{"formula": "α-Al2O3", "sg": "R-3c, no. 167", "case": "(Vac_Al + F_O) complex, charge 0, spin 1, about C1 symmetry, nucleus: Al with 6 O at 1.85 to 1.99 Å, 1.86 Å from the atom with the most spin", "xc": "DD-PBE0 on HSE06 geometries", "e²qQ/h of ²⁷Al [MHz]": -2.20, "net unpaired spin inside the atomic Voronoi polyhedron [electrons]": -0.004}
{"formula": "AlN", "case": "Ge_N, charge +2, spin 3/2, about C3v symmetry, nucleus: Al with 3 N at 1.84 Å and 1 Ge at 2.40 Å, 2.4 Å from the atom with the most spin, mean of 3 alike", "xc": "DD-PBE0 on HSE06 geometries", "e²qQ/h of ²⁷Al [MHz]": 17.5, "net unpaired spin inside the atomic Voronoi polyhedron [electrons]": 0.166}